- YCu2Br6 (space group C2/m, monoclinic): r²SCAN+rVV10 formation energy from the elements -1.13 eV per atom
- Ba2La2CoTe2O12 (space group R-3): r²SCAN+U formation energy from the elements -2.52 eV per atom
- yttrium hafnate (Y2Hf2O7) (space group Cm, monoclinic): r²SCAN formation energy from the elements -3.84 eV per atom
- KLiMn2O5 (space group P1, triclinic): GGA-PBEsol formation energy from the elements -1.86 eV per atom
- KCuSe (space group P63/mmc, hexagonal): GGA-PBE formation energy from the elements -0.69 eV per atom
- B3O4F (space group Cmc21): r²SCAN formation energy from the elements -2.61 eV per atom
- SiHBr3 (space group Pnma, orthorhombic): r²SCAN+D4 formation energy from the elements -0.69 eV per atom
- Pb3W2Tc2O13 (space group P1): r²SCAN formation energy from the elements -1.86 eV per atom